{"compound": "BaPtTeO6", "space_group": "P312", "method": "r²SCAN+D3(BJ)", "remark": "doubtful", "hole effective mass (harmonic mean over directions) [mₑ]": 3.827}
{"compound": "ZnCd2CaTe4", "space_group": "R3m, no. 160", "method": "r2SCAN", "hole effective mass (harmonic mean over directions) [mₑ]": 0.439}
{"compound": "ZnLiRbTe2", "space_group": "P3m1, no. 156", "method": "PBEsol", "hole effective mass (harmonic mean over directions) [mₑ]": 0.373, "isotropic shear modulus μ (Hill approximation) [GPa]": 14.60, "VRH-averaged elastic modulus E [GPa]": 36.85, "elastic stiffness coefficient c11 [GPa]": 47.78, "elastic stiffness coefficient c12 [GPa]": 17.53}
{"compound": "Sr3CaS3O", "space_group": "P4/mmm", "method": "SG4", "hole effective mass (harmonic mean over directions) [mₑ]": 0.930, "isotropic shear modulus μ (Hill approximation) [GPa]": 38.77, "VRH-averaged elastic modulus E [GPa]": 95.24, "maximum phonon frequency at Γ (simulation cell) [cm-1]": 269.1, "isotropic Poisson ratio (VRH)": 0.228, "longitudinal acoustic velocity (polycrystalline average) [km/s]": 5.517}
{"compound": "Bi2Ca4BaO2", "space_group": "Pmm2, no. 25", "method": "r2SCAN", "hole effective mass (harmonic mean over directions) [mₑ]": 0.221, "maximum phonon frequency at Γ (simulation cell) [cm-1]": 432.0}
{"compound": "GaAlSeS", "space_group": "Pm, no. 6", "method": "LDA", "hole effective mass (harmonic mean over directions) [mₑ]": 0.362, "maximum phonon frequency at Γ (simulation cell) [cm-1]": 431.9, "ΔE_mix vs. P2/m Ga2SeS and P2/m Al2SeS [meV per atom]": -21.41}
{"compound": "NaAlNH", "space_group": "P63mc", "method": "LDA", "hole effective mass (harmonic mean over directions) [mₑ]": 1.204}
{"compound": "Mg5S2SeTe2", "space_group": "R3m", "method": "PBEsol", "hole effective mass (harmonic mean over directions) [mₑ]": 0.486}